Calculated properties

compound	space group	system	method	calculated band gap [eV]	experimental value
ordered In0.6Al0.4N	Imm2, no. 44	-	HSEsol	1.79	In0.6Al0.4N (alloy, P63mc): optical gap 2.3 eV (film, 298 K, apparent gap, high residual carrier concentration, optical transmittance)
B5AlSb6	P3m1	-	HSE06	0.00	-
ZnSiSb2	I-42d	-	revPBE+D3	0.44	-
germanium monoselenide	-	2D form, +2.25% uniaxial strain along a shortest lattice vector	HSE06@PBE	1.25	-